First-principles data

HSE gives CdMg5S6 [P3m1] a C33 of 101.7 GPa, a C44 of 17.96 GPa, a VRH Poisson's ratio of 0.345, a longitudinal wave velocity of the polycrystalline aggregate of 5.852 km/s, a transverse sound velocity v_t of the polycrystalline aggregate of 2.845 km/s and a θ_D^el of 334.2 K.
GGA-PBEsol gives Na3Ca3Sb2Bi [P-62m] a C33 of 70.12 GPa, a C44 of 24.51 GPa, a VRH Poisson's ratio of 0.219, a longitudinal wave velocity of the polycrystalline aggregate of 3.932 km/s, a transverse sound velocity v_t of the polycrystalline aggregate of 2.359 km/s and a θ_D^el of 253.7 K.
DFT-LDA predicts that Li2ReBr6 [P-31m] (remark: not the ground state) has a C33 of 34.33 GPa, a C44 of 6.29 GPa and a VRH Poisson's ratio of 0.272.
rev-vdW-DF2 gives ScSCl [R3m] a C33 of 22.89 GPa, a C44 of 4.32 GPa and a VRH Poisson's ratio of 0.345.
HSE predicts that SiGe [P3m1] has a C33 of 193.4 GPa, a C44 of 53.75 GPa, a VRH Poisson's ratio of 0.203, an estimated Vickers hardness (empirical correlation) of 9.524 GPa, a longitudinal wave velocity of the polycrystalline aggregate of 6.578 km/s and a transverse sound velocity v_t of the polycrystalline aggregate of 4.014 km/s.
rev-vdW-DF2 gives Sn2TeO6 [P-31m] a C33 of 30.70 GPa, a C44 of 7.89 GPa and a VRH Poisson's ratio of 0.261.
r²SCAN gives MgTlAlTe4 [I-4] (constrained to the MgInAlTe4 lattice) a C33 of 39.45 GPa, a C44 of 20.27 GPa, a VRH Poisson's ratio of 0.271, a longitudinal wave velocity of the polycrystalline aggregate of 2.985 km/s, a transverse sound velocity v_t of the polycrystalline aggregate of 1.672 km/s and a θ_D^el of 170.6 K.
r²SCAN predicts that Hf4Ru5In [P4/mmm] has a C33 of 365.0 GPa, a C44 of 86.45 GPa, a VRH Poisson's ratio of 0.281, a longitudinal wave velocity of the polycrystalline aggregate of 5.089 km/s, a transverse sound velocity v_t of the polycrystalline aggregate of 2.807 km/s and a θ_D^el of 363.8 K.
GGA-PBEsol predicts that Pt3Cu2 [R-3m] has a C33 of 355.5 GPa, a C44 of 58.58 GPa, a VRH Poisson's ratio of 0.342, a longitudinal wave velocity of the polycrystalline aggregate of 4.543 km/s, a transverse sound velocity v_t of the polycrystalline aggregate of 2.225 km/s and a θ_D^el of 310.6 K.
BLYP predicts that LiAuAl2Se4 [I-42m] has a C33 of 58.84 GPa, a C44 of 22.27 GPa, a VRH Poisson's ratio of 0.304, a longitudinal wave velocity of the polycrystalline aggregate of 3.847 km/s, a transverse sound velocity v_t of the polycrystalline aggregate of 2.041 km/s and a θ_D^el of 229.6 K.
GGA-PBEsol gives Mg4IrNiIn2 [P-6m2] (constrained to the Mg4IrPtIn2 lattice) a C33 of 116.0 GPa, a C44 of 22.59 GPa, a VRH Poisson's ratio of 0.332, a longitudinal wave velocity of the polycrystalline aggregate of 4.163 km/s, a transverse sound velocity v_t of the polycrystalline aggregate of 2.088 km/s and a θ_D^el of 260.2 K.
r²SCAN gives Rh2Mg2Sn [P-3m1] a C33 of 159.7 GPa, a C44 of 38.04 GPa, a VRH Poisson's ratio of 0.311, a longitudinal wave velocity of the polycrystalline aggregate of 4.964 km/s, a transverse sound velocity v_t of the polycrystalline aggregate of 2.599 km/s and a θ_D^el of 328.1 K.